DFT results

According to r2SCAN, hexagonal NbErN2 [P63/mmc] has a calculated density of 10.05 g/cm³ and an energy relative to competing phases of -34 meV per atom.
At the r2SCAN level, tetragonal CrBa3O5 [I4/mcm] shows a calculated density of 5.81 g/cm³, an energy relative to competing phases of -9 meV per atom and a cohesive energy per atom of 5.43 eV atom⁻¹.
At the r2SCAN level, CaAl5 [Cmcm] shows a calculated density of 2.40 g/cm³, an energy relative to competing phases of 38 meV per atom, a cohesive energy per atom of 3.48 eV atom⁻¹ and a Fermi-level density of states of 0.38 per eV per atom.
According to r2SCAN, orthorhombic CuRh48W15 [Fmm2] has a calculated density of 14.38 g/cm³, an energy relative to competing phases of 3 meV per atom, a cohesive energy per atom of 6.27 eV atom⁻¹ and a Fermi-level density of states of 0.77 per eV per atom.
According to r2SCAN+rVV10, triclinic Sn16Zn15ReSb16P16 [P1] has a calculated density of 5.42 g/cm³, an energy relative to competing phases of 71 meV per atom, a cohesive energy per atom of 3.08 eV atom⁻¹ and a Fermi-level density of states of 0.14 per eV per atom.
At the r2SCAN+rVV10 level, orthorhombic SnGeSe2 [Pmc21] shows a calculated density of 5.73 g/cm³, an energy relative to competing phases of 21 meV per atom and a cohesive energy per atom of 3.57 eV atom⁻¹.
At the r2SCAN level, tetragonal Al3La4O10 [I4/mmm] shows a calculated density of 6.68 g/cm³, an energy relative to competing phases of 45 meV per atom, a cohesive energy per atom of 6.75 eV atom⁻¹ and a Fermi-level density of states of 0.14 per eV per atom.
According to r2SCAN, CaSiN [P-3m1] has a calculated density of 2.66 g/cm³, an energy relative to competing phases of 237 meV per atom and a cohesive energy per atom of 4.78 eV atom⁻¹.